Computed values

* Cl2 K5 N1 in P4/mmm: SevenNet-0 (machine-learned potential) frequency of the lowest Γ-point optical mode (negative values denote imaginary frequencies) 12.85 cm^-1